Calculated properties

Within DFT-LDA, the point defect Ga$_{Sn}$ in CdSb$_2$Sn (R3m, rhombohedral) (1/7 substitution) is found to have a density of states within about 0.4 eV of the Fermi level of 0.238 states/eV per atom. The point defect Mg$_{Ga}$ (next to 3 P and 1 Sb) in ordered GaP$_{0.5}$Sb$_{0.5}$ (P3m1, trigonal) (1/18 substitution) was studied in BLYP, where its density of states within about 0.4 eV of the Fermi level equals 0.110 states/eV per atom. Within r2SCAN+D3(BJ), I$_4$Mo$_2$P$_4$ReW (Pm, monoclinic) is found to have a density of states within about 0.4 eV of the Fermi level of 0.514 states/eV per atom. Within revPBE, Zn substituting for Pt (site 1 of 3) in Pt3Al (P4/mbm) (8.33% Zn) is found to have a density of states within about 0.4 eV of the Fermi level of 0.376 states/eV per atom. Within DFT-LDA, YTh3N4 (Pm-3m) is found to have a density of states within about 0.4 eV of the Fermi level of 0.367 states/eV per atom. The point defect P$_{C}$ (next to 6 Zr) in C$_3$N$_3$Nb$_2$Zr$_4$ (P$\bar{3}$m1, trigonal) (with 11.1% phosphorus) was studied in DFT (PBEsol), where its density of states within about 0.4 eV of the Fermi level equals 0.301 states/eV per atom. A (11$\bar{2}$0)-oriented surface of PdSe (P6$_3$/mmc, hexagonal) (slab thickness = 7.6 Å) was studied in r2SCAN meta-GGA, where its density of states within about 0.4 eV of the Fermi level equals 0.549 states/eV per atom. The point defect As$_{Ge}$ (next to 2 Pb and 2 Si) in Ge$_3$PbSi$_2$ (Imm2, orthorhombic) (with 16.7% arsenic) was studied in DFT (PBE), where its density of states within about 0.4 eV of the Fermi level equals 0.250 states/eV per atom. Within r2SCAN meta-GGA, Zn substituting for Si in CaGeSi (Cm) (1 in 12) (remark: doubtful: the average over energy may be far from the value at the Fermi level itself, and can even change the other way) is found to have a density of states within about 0.4 eV of the Fermi level of 0.135 states/eV per atom. Bi substituting for Mo in LiMoC2 (R-3m) (1 in 7) was studied in DFT (PBEsol), where its density of states within about 0.4 eV of the Fermi level equals 0.467 states/eV per atom. Within DFT (PBEsol), the point defect V$_{Pt}^{×}$ (next to 2 S and 4 Se) in Pt$_3$SSe$_7$Sn (Pm, monoclinic) (24-site supercell) is found to have a density of states within about 0.4 eV of the Fermi level of 0.335 states/eV per atom. The point defect N$_{O}$ (site 1 of 6) in NbO$_8$V$_3$ (Pmm2, orthorhombic) (with 6.25% nitrogen) was studied in DFT (PBEsol), where its density of states within about 0.4 eV of the Fermi level equals 0.363 states/eV per atom, its spin polarisation near the Fermi level equals 55.94 %, its net spin moment of the cell equals 6.561 μB and its largest spin moment on one atom equals 0.818 μB.